First-principles data

α-AlF3(01-12) plus one AlF3 unit, ligand transfer F* + SiBr4 → Br* + SiFBr3, which hands Br to the added Al atom (originally bonded to 5 F), 1.92 nm² surface cell by r2SCAN+rVV10 (remark: the product has a lower form) -> new Br–Al bond length in the product 2.21 Å